First-principles data

r²SCAN gives HfCoZn$_2$ (Pmmn, orthorhombic) a single-crystal elastic constant C44 of 21.7 GPa, a single-crystal elastic constant C55 of 59.9 GPa and a single-crystal elastic constant C66 of 70.1 GPa. r²SCAN+rVV10 predicts that Ba$_3$SrLa$_2$Te$_6$ (C2/m, monoclinic) has a density of states at the Fermi level of 0.40 per eV per atom. r²SCAN predicts that IrSnBi (F-43m, cubic) has a reflectance dip wavelength of 400 nm and a reflectance at the dip of 36 %. r²SCAN predicts that V$_4$CrCo (P4/mmm, tetragonal) has a bulk modulus K of 168 GPa. r²SCAN predicts that NbCrB$_2$ (Amm2, orthorhombic) has a mean atomic volume of 10 Å³/atom. r²SCAN+U+rVV10 shifted to the HSE06 gap predicts that K3Mn2I2Cl5 (I4/mmm) has a direct absorption edge (α = 1 μm⁻¹) of 4.95 eV, a calculated optical absorption onset relative to E$_g$ of 0.10 eV, a direct absorption edge (α = 10 μm⁻¹) of 5.10 eV, a direct absorption coefficient at 589 nm of 0.00 per μm and a η$_{max}$ of an ideal 0.5 μm thick solar cell (direct transitions only) of 0.0 %. r²SCAN predicts that La$_2$Pd$_3$GaAl$_4$ (P-4m2, tetragonal) (remark: metallic, and in good metals electrons carry most of the heat) has a K/μ of 3.98, a longitudinal acoustic velocity of 4.51 km/s, a speed of sound (transverse waves) of 1.96 km/s, a mean sound velocity v$_m$ of 2.21 km/s, a Debye temperature (Θ$_D$) of 243 K and a minimal lattice thermal conductivity (k$_{min}$) of 0.64 W/(m K). r²SCAN predicts that LaAgSn (P6$_3$/mmc, hexagonal) has a ΔH$_f$ of -0.7 eV per atom. r²SCAN+U predicts that LaBi$_3$Ni$_4$O$_{12}$ (P1, triclinic) has a zz component of the La electric-field-gradient tensor in its principal axis system of 10.1 ×10²¹ V/m², a lanthanum electric field gradient (EFG) asymmetry parameter of 0.96, a La quadrupolar coupling constant C$_Q$ (absolute value) of 50.4 MHz and a highest La NQR frequency of 9.73 MHz. r²SCAN+rVV10 predicts that BaAg$_2$GaSe$_4$ (I222, orthorhombic) has a Re(ε) at 633 nm of 5.3 and an imaginary part of the dielectric constant at a wavelength of 633 nm of 2.1. r²SCAN gives Sc2RhSi2 (P4/mbm) a resistivity–mean free path product along the worst axis of 21.9 ×10⁻¹⁶ Ω m². r²SCAN predicts that Ta$_4$InC$_3$ (P6$_3$/mmc, hexagonal) has a ΔH$_f$ of -0.6 eV per atom. HSE predicts that CsRbSn$_2$Bi$_2$ (P3m1, trigonal) has a calculated min. direct gap of 0.30 eV, a calculated band-gap energy (incl. SOC) of 0.14 eV and a calculated smallest direct gap including spin–orbit coupling (SOC) of 0.20 eV. r²SCAN predicts that Zr$_5$Ge$_2$Te$_2$ (Cmce, orthorhombic) has a bare plasma frequency ω$_{pl}$ of 1.52 eV, a square root of the mean-square Fermi velocity of 2.34 ×10⁵ m/s, a bulk resistivity × electron mean free path of 55.8 ×10⁻¹⁶ Ω m², a minimum unscreened plasma frequency of 1.29 eV, a Drude plasma energy (maximum over directions) of 1.70 eV and a product of bulk resistivity and mean free path (ρ$_{0λ}$) along the optimal axis of 47.6 ×10⁻¹⁶ Ω m². r²SCAN+U predicts that NaVH$_3$BP$_2$O$_{10}$ (C2/c, monoclinic) has a K/μ of 1.52, a longitudinal acoustic velocity of 6.41 km/s, a speed of sound (transverse waves) of 3.80 km/s, a mean sound velocity v$_m$ of 4.21 km/s, a Debye temperature (Θ$_D$) of 586 K and a minimal lattice thermal conductivity (k$_{min}$) of 1.7 W/(m K). r²SCAN gives HoPt2Si (Pnma) a ΔH$_f$ of -1.3 eV per atom. r²SCAN gives RbTl2F8 (C2/m) a m$_e$* (DOS) of 2.2 m_0, an effective density of states for electrons at room temperature of 8.2e+19 per cm³, an E(next same-spin CB) − E(lowest CB) of 3.53 eV, an energy separation to the opposite-spin conduction band minimum of 1.59 eV, a m$_h$ of 3.0 m_0 and a hole density-of-states effective mass of 4.5 m_0. r²SCAN+U+rVV10 predicts that SrAgFe$_2$Cl$_8$ (C2/m, monoclinic) has an effective hole mass parallel to b of 4.3 m_0. r²SCAN+U predicts that TlNpSnBr$_6$ (P-31c, trigonal) has an absolute local spin moment on Np including SOC of 3.65 Bohr magnetons and a net spin moment with SOC of 3.88 μB per formula unit. r²SCAN predicts that Y$_2$ZnAl$_3$ (Fmmm, orthorhombic) has a 400–700 nm absorption cross section per volume of a sphere in water in the small-particle limit of 14 μm²/μm³ and a 700–1350 nm absorption cross section per volume of a sphere in water in the small-particle limit of 6.6 μm²/μm³. r²SCAN predicts that Fe$_{10}$GaAl$_5$ (I422, tetragonal) has an average partial charge on iron by Bader partitioning of -0.60 e, an average partial charge on gallium by Bader partitioning of -1.12 e and an average partial charge on aluminum by Bader partitioning of 1.43 e. r²SCAN predicts that Ti$_2$RhPt (P4/mmm, tetragonal) has a single-crystal elastic constant C11 of 277 GPa, a single-crystal elastic constant C12 of 182 GPa, a single-crystal elastic constant C13 of 154 GPa, a single-crystal elastic constant C33 of 337 GPa, a single-crystal elastic constant C44 of 88.8 GPa and a single-crystal elastic constant C66 of 129 GPa. HSE gives Cs$_2$NbI$_2$Br$_4$ (I4/mmm, tetragonal) a maximum absolute site-projected moment within Nb spheres of 0.70 Bohr magnetons. r²SCAN gives Sc$_4$Se$_3$S (Cmmm, orthorhombic) an average partial charge on scandium by Bader partitioning of 1.59 e, an average partial charge on selenium by Bader partitioning of -1.51 e and an average partial charge on sulfur by Bader partitioning of -1.83 e.